Computed values

a-HfO2 (6.7 OH/nm²), reaction [C6H13S]* + HfCp(NMe2)3 → NMe2* + [C6H13S]Hf(C5H5)(NMe2)2 (HfCp(NMe2)3 = (cyclopentadienyl)tris(dimethylamido)hafnium) at a full inhibitor layer of hexanethiol (bound by HexSH + OH* → C6H13S* + H2O; 4.2 per nm²), 10 Pa gas pressure, 1.19 nm² cell; transition-state theory on r²SCAN+rVV10 (remark: not checked against measurements; a higher saddle may lie on the way; from a constrained structure, not a true saddle; in the adsorbed product the ligand only bridges to the surface; one patch of a glass that a learned potential made; other bonds change too; the separated products may be too high; with estimated vibrations); base-10 logarithm of the per-site net rate in s⁻¹ at 150 °C, assuming no competing reactions -33.5; base-10 logarithm of the per-site net rate in s⁻¹ at 250 °C, assuming no competing reactions -28.5; base-10 logarithm of the per-site net rate in s⁻¹ at 350 °C, assuming no competing reactions -25.1
pristine W(110), reaction [C2H3O2]* + HfCp2Me2 → Me* + [C2H3O2]Hf(C5H5)2Me* (HfCp2Me2 = bis(cyclopentadienyl)dimethylhafnium) at a full inhibitor layer of acetic acid (bound by AcOH → C2H3O2* + ½ H2; 7.4 per nm²), less one molecule per cell,, 10 Pa gas pressure, 1.48 nm² cell; transition-state theory on optB88-vdW//r²SCAN+rVV10 (remark: not checked against measurements; from a constrained structure, not a true saddle; the final products' energy is unknown; with estimated vibrations); base-10 logarithm of the per-site net rate in s⁻¹ at 150 °C, assuming no competing reactions -42.9; base-10 logarithm of the per-site net rate in s⁻¹ at 250 °C, assuming no competing reactions -35.5; base-10 logarithm of the per-site net rate in s⁻¹ at 350 °C, assuming no competing reactions -30.4
amorphous Si3N4 surface with 4.3 NH2 nm⁻² and 4.3 NH nm⁻², reaction [C2H3O2]* + Hf(NEtMe)4 → NEtMe* + [C2H3O2]Hf(NEtMe)3 (Hf(NEtMe)4 = tetrakis(ethylmethylamido)hafnium) at a full inhibitor layer of acetic acid (bound by AcOH + NH2* → C2H3O2* + NH3; 4.3 per nm²), 10 Pa gas pressure, 1.16 nm² cell; transition-state theory on rev-vdW-DF2//r²SCAN+rVV10 (remark: not checked against measurements; crowded by its periodic images; from a constrained structure, not a true saddle; its edge-sharing tetrahedra may be unusually reactive; one patch of a glass that a learned potential made; the slab has a lower form; with estimated vibrations); base-10 logarithm of the per-site net rate in s⁻¹ at 150 °C, assuming no competing reactions -31.7; base-10 logarithm of the per-site net rate in s⁻¹ at 250 °C, assuming no competing reactions -27.0; base-10 logarithm of the per-site net rate in s⁻¹ at 350 °C, assuming no competing reactions -23.7
a-SiO2 (4.1 OH/nm²), reaction O-H* + Ru(EtCp)(dmpd) → O-Ru(EtCp)* + Hdmpd (Ru(EtCp)(dmpd) = (2,4-dimethylpentadienyl)(ethylcyclopentadienyl)ruthenium) at a full inhibitor layer of trimethoxy(propyl)silane (bound by Si(nPr)(OMe)3 + H* → SiC5H13O2* + CH4O; 2.8 per nm²), less one molecule per cell,, 10 Pa gas pressure, 1.45 nm² cell; transition-state theory on optB88-vdW//r²SCAN+rVV10 (remark: not checked against measurements; one patch of a glass that a learned potential made; the slab has a lower form; with estimated vibrations); base-10 logarithm of the per-site net rate in s⁻¹ at 150 °C, assuming no competing reactions -9.3; base-10 logarithm of the per-site net rate in s⁻¹ at 250 °C, assuming no competing reactions -6.6; base-10 logarithm of the per-site net rate in s⁻¹ at 350 °C, assuming no competing reactions -4.7
pristine Ru(0001), reaction Ru(EtCp)(dmpd) → C14H19Ru* + H* (by C-H scission; Ru(EtCp)(dmpd) = (2,4-dimethylpentadienyl)(ethylcyclopentadienyl)ruthenium) at a full inhibitor layer of bis(dimethylamino)dimethylsilane (bound by SiMe2(NMe2)2 → SiC6H17N2* + ½ H2; 1.9 per nm²), 10 Pa gas pressure, 1.57 nm² cell; transition-state theory on r²SCAN+rVV10 (remark: not checked against measurements; an unconfirmed saddle; assumes that the H is carried off; the inhibitors move aside, over an unknown barrier; with estimated vibrations); base-10 logarithm of the per-site net rate in s⁻¹ at 150 °C, assuming no competing reactions -2.7; base-10 logarithm of the per-site net rate in s⁻¹ at 250 °C, assuming no competing reactions -2.4; base-10 logarithm of the per-site net rate in s⁻¹ at 350 °C, assuming no competing reactions -2.2
clean TiN(100) surface, reaction WF6 → WF6* (between the inhibitors) at a full inhibitor layer of butanethiol (bound by BuSH → C4H9S* + ½ H2; 5.6 per nm²), less one molecule per cell,, 10 Pa gas pressure, 1.78 nm² cell; transition-state theory on r²SCAN+rVV10 (remark: not checked against measurements; from a constrained structure, not a true saddle; the inhibitors move aside, over an unknown barrier; the product can fall back, so it assumes a further step that takes 1 s; the reference layer relaxed to a lower form; the top may be a constrained point on the way into the layer; with estimated vibrations); base-10 logarithm of the per-site net rate in s⁻¹ at 250 °C, assuming no competing reactions 3.4; base-10 logarithm of the per-site net rate in s⁻¹ at 400 °C, assuming no competing reactions 0.4; base-10 logarithm of the per-site net rate in s⁻¹ at 550 °C, assuming no competing reactions -2.2
pristine Cu(111), reaction Hf(NMe2)4 → Hf(NMe2)3* + NMe2* (Hf(NMe2)4 = tetrakis(dimethylamido)hafnium) at a full inhibitor layer of acetylacetone (enol) (bound by Hacac → C5H7O2* + ½ H2; 2.7 per nm²), less one molecule per cell,, 10 Pa gas pressure, 1.48 nm² cell; transition-state theory on rev-vdW-DF2//r²SCAN+rVV10 (remark: not checked against measurements; the inhibitors move aside, over an unknown barrier; the product can fall back, so it assumes a further step that takes 1 s; with estimated vibrations); base-10 logarithm of the per-site net rate in s⁻¹ at 150 °C, assuming no competing reactions -23.2; base-10 logarithm of the per-site net rate in s⁻¹ at 250 °C, assuming no competing reactions -22.3; base-10 logarithm of the per-site net rate in s⁻¹ at 350 °C, assuming no competing reactions -21.6
a-Al2O3 (7.2 OH/nm²), reaction Mo(cht)(CO)3 → Mo(cht)(CO)2* + CO (Mo(cht)(CO)3 = tricarbonyl(cycloheptatriene)molybdenum) at a full inhibitor layer of (dimethylamino)trimethylsilane (bound by SiMe3(NMe2) + H* → SiC3H9* + C2H7N; 2.7 per nm²), 10 Pa gas pressure, 1.11 nm² cell; transition-state theory on ωB97M-V//r²SCAN+rVV10 (remark: not checked against measurements; a spectator ligand has slipped on or left its metal; one patch of a glass that a learned potential made; the slab has a lower form; with estimated vibrations); base-10 logarithm of the per-site net rate in s⁻¹ at 150 °C, assuming no competing reactions -17.8; base-10 logarithm of the per-site net rate in s⁻¹ at 250 °C, assuming no competing reactions -14.9; base-10 logarithm of the per-site net rate in s⁻¹ at 350 °C, assuming no competing reactions -12.8